Computed values

1. InBAlAs3 [#44], (100) slab, 9.6 Å film: LDA work function Φ 4.87 eV
2. NiFe [P4/nmm], (110) surface, 3.5 Å film: LDA work function Φ 4.59 eV